Calculated properties

Mn substituting for Sc at the Σ5 (210)[001] symmetric tilt grain boundary in L12 Al3Sc, one solute atom per 1.12 nm² / PBEsol (remark: not checked against measurements) / min E_seg vs. substitutional solute in bulk Al₃Sc (E_seg < 0: segregation favored): -0.36 eV